DFT results

SevenNet-0 (machine-learned potential) run on Sr2CaO3 (#164) finished: highest zone-centre vibration of the computed cell = 418.1 cm⁻¹
MACE-MPA-0 (machine-learned potential) run on GaAlBSb3 (Imm2) finished: highest zone-centre vibration of the computed cell = 397.4 cm⁻¹